When the band of the C-C stretch of CH2 bonded to two C (mixed with the skeletal bend at CH2 bonded to two C; C-C stretch of CH2 bonded to C and N; one mode per cell) at the reacting site after the step O-H* + SiMe3(NC4H8) → O-SiMe2(NC4H8)* + CH4 on hydroxylated α-cristobalite SiO<sub>2</sub>(101) (single silanols, 4.9 OH/nm²) (1.6 nm² surface cell) is calculated with r2SCAN+rVV10 (remark: the product may have lower forms), the mean bond length ⟨r⟩ of the stretching bonds is 1.546 Å, the Cartesian force constant of the bonded pair projected onto the bond axis is 15.1 eV/Å² and the share of the assigned vibration in the band is 29 %.
When the band of the O-H stretch of hydrogen-bonded OH bonded to two Hf (the 2nd highest in wavenumber of 3 such; one mode per cell) at the reacting site after the step O-H* + TiCl4 → O-TiCl3* + HCl on hydroxylated m-HfO<sub>2</sub>(-111) with 2.3 terminal and 2.3 bridging OH groups per nm² (1.3 nm² surface cell) is calculated with GGA-PBEsol (remark: the product may have lower forms), the mean bond length ⟨r⟩ of the stretching bonds is 1.023 Å.
We ran r2SCAN+rVV10 on the band of the symmetric Ru-F stretch of F bonded to three Ru (2 modes per cell) at the reacting site before the step WF4* → WF3* + F* (earlier: WF6 dissociates at its bond to F, then the fragment gives F to the face) on clean Ru(0001) (1.0 nm² surface cell) and found that its mean bond length ⟨r⟩ of the stretching bonds is 2.251 Å and its Cartesian force constant of the bonded pair projected onto the bond axis is 2.1 eV/Å².
When the band of the N-H stretch of weakly hydrogen-bonded NH bonded to three Ga (one mode per cell) at the reacting site before the step N-H* + SiMe3(NMe2) → N-SiMe3* + HNMe2 on GaN(10-10), with one NH2 on each top Ga and one H on each top N (1.0 nm² cell) is calculated with rev-vdW-DF2, the mean bond length ⟨r⟩ of the stretching bonds is 1.037 Å.
We ran r2SCAN+rVV10 on the band of the Ge-S stretch of SH bonded to Ge (3 modes per cell) at the reacting site before the step S-H* + Hf(NMe2)4 → S-Hf(NMe2)3* + HNMe2 on Ge(100)-(2×1):H,SH (one of each per dimer, SH at the same end of every dimer in a row) (1.3 nm² surface cell) and found that its mean bond length ⟨r⟩ of the stretching bonds is 2.248 Å and its Cartesian force constant of the bonded pair projected onto the bond axis is 10.1 eV/Å².
We ran r2SCAN+rVV10 on the band of the W-O stretch of O bonded to Hf and three W (mixed with the Hf-O stretch of O bonded to Hf and three W; Hf-O stretch of O bonded to Hf and two W; the highest in wavenumber of 3 such; one mode per cell) at the reacting site after the step HfCl4 → HfCl3* + Cl* on W(110), with half a layer of O in threefold hollows (2×1) (1.1 nm² cell) (remark: the product may have lower forms) and found that its mean bond length ⟨r⟩ of the stretching bonds is 2.121 Å, its Cartesian force constant of the bonded pair projected onto the bond axis is 5.6 eV/Å² and its share of the assigned vibration in the band is 40 %.
We ran r2SCAN+rVV10 on the band of the O-H stretch of hydrogen-bonded OH bonded to two Zn (one mode per cell) at the reacting site before the step O-SiH2(NEt2)* + H2O → O-SiH2(OH)* + HNEt2 (earlier: SiH2(NEt2)2 binds at O-H and loses NEt2 as HNEt2) on OH-terminated amorphous InGaZnO<sub>4</sub> (6.9 OH nm⁻²) (1.2 nm² surface cell) (remark: one small patch, and a learned potential made the glass) and found that its mean bond length ⟨r⟩ of the stretching bonds is 0.971 Å, its Cartesian force constant of the bonded pair projected onto the bond axis is 45.8 eV/Å² and its d(H···O) is 2.19 Å.
We ran GGA-PBEsol on the band of the antisymmetric N-C stretch of CH3 bonded to N (mixed with the rock of CH3 bonded to N; the lower in wavenumber of 2 such; one mode per cell) at the reacting site after the step N-H* + Hf(NMe2)4 → N-Hf(NMe2)3* + HNMe2 on amorphous Si<sub>3</sub>N<sub>4</sub> with 4.3 NH<sub>2</sub>/nm² and 4.3 NH/nm² (1.2 nm² surface cell) (remark: one small patch, and a learned potential made the glass; the product may have lower forms) and found that its mean bond length ⟨r⟩ of the stretching bonds is 1.474 Å.